Computed values

PBEsol run on HfN2V in P-6m2 finished: average volume per atom = 11.8 Å³ per atom
PBE run on BiGa2InO6 in R-3, R-3 ordered phase, 100% dissimilar pairs finished: hole effective mass mh* harmonically averaged over directions = 2.146 m_0, highest Gamma-point phonon wavenumber of the calculated cell = 587.6 1/cm, total energy with respect to the R3-ordered phase = 6.478 meV atom⁻¹